Simulation summary

1. Cu2InAlSe3S (P1): HSE theoretical band gap 1.63 eV
2. HgTb$_{6}$Se$_{4}$ (C2/m): r²SCAN+rVV10 formation energy -1.58 eV/atom
3. Mo$_{3}$Ta$_{2}$ (103) (I4/mmm): r²SCAN+rVV10 work function 4.36 eV
4. MgCu$_{2}$GeSe$_{4}$ (I-4): the study of doping limits (r²SCAN, against HSE06's band edges) n-type doping limit below the conduction-band bottom 0.53 eV, p-type doping limit above the valence-band top 0.24 eV, lower doping limit 0.24 eV
5. Bi$_{5}$Sn$_{2}$In$_{5}$ (10-1) (C2/m): r²SCAN+rVV10 work function 4.12 eV
6. In$_{2}$Ba$_{3}$O$_{6}$ (101) (I4/mmm): r²SCAN semilocal ionisation energy 4.42 eV, semilocal electron affinity 3.02 eV
7. Ga$_{4}$Rh$_{2}$Sc$_{5}$ (Pbam), neutral Sc-site vacancy (V$_\text{Sc}$), Sc-rich: r²SCAN formation energy 2.12 eV
8. Bi$_{4}$Mg$_{2}$Ba$_{3}$ (401) (C2/m): r²SCAN+rVV10 surface energy 0.57 J/m2
9. Sn$_{2}$ZnBeAs$_{4}$ (I-42m): HSE volume 23.7 Å³/atom
10. PdCuS$_{2}$ (111) (Pmna): r²SCAN surface energy 0.67 J/m2
11. Ga$_{3}$ScN$_{4}$ (Cm): r²SCAN volume 12.1 Å³/atom
12. alpha-disodium disilicate: r²SCAN bulk modulus 47 GPa